Calculated properties

When CoVO4 in Cmmm, No. 65 (+2% equibiaxial strain in (100)) is calculated with LAK, the electronic DOS in a window of about ±0.2 eV centered on the Fermi energy is 0.287 states/eV per atom.
We ran RPBE on a sheet of WMo3SeTe7 (+1.5% biaxial strain in its plane) and found that its electronic DOS in a window of about ±0.2 eV centered on the Fermi energy is 0.279 states/eV per atom.
We ran LDA on Li2PtPdZn4 in R-3m, No. 166 and found that its electronic DOS in a window of about ±0.2 eV centered on the Fermi energy is 0.295 states/eV per atom.
We ran revPBE on ThCr2Si2-type BaRu2As2 and found that its electronic DOS in a window of about ±0.2 eV centered on the Fermi energy is 0.379 states/eV per atom.
We ran BLYP on Sb2IrCoO6 in P4mm and found that its electronic DOS in a window of about ±0.2 eV centered on the Fermi energy is 0.692 states/eV per atom, its spin polarisation of the electronic states near the Fermi level is -46.42 % and its largest local spin magnetic moment μ_spin is 2.052 Bohr magnetons.
When In2SbF in P4/nmm is calculated with GGA-PBEsol, the electronic DOS in a window of about ±0.2 eV centered on the Fermi energy is 0.395 states/eV per atom.
We ran r²SCAN on Ta2VTiSi4 in Pmm2, No. 25 and found that its electronic DOS in a window of about ±0.2 eV centered on the Fermi energy is 0.398 states/eV per atom.
When RuNi3Ge3Si in Pm, No. 6 (+2.4% (001) biaxial strain, out-of-plane dimension fixed) is calculated with r2SCAN+rVV10, the electronic DOS in a window of about ±0.2 eV centered on the Fermi energy is 0.274 states/eV per atom.